{"compound": "gaseous SnCl3", "system": "name: tin trichloride", "method": "ωB97M-V without VV10//ωB97X-D3(BJ)", "dipole moment [D]": 2.03}
{"compound": "gaseous PO2Br", "system": "name: bromodioxophosphorus", "method": "ωB97M-V without VV10//ωB97X-D3(BJ)", "dipole moment [D]": 2.55}
{"compound": "gaseous InMe2Et", "system": "name: ethyldimethylindium", "method": "ωB97M-V without VV10//ωB97X-D3(BJ)", "dipole moment [D]": 0.16}
{"compound": "gaseous TaO2Br", "system": "name: bromodioxotantalum", "method": "ωB97M-V without VV10//ωB97X-D3(BJ)", "dipole moment [D]": 5.03}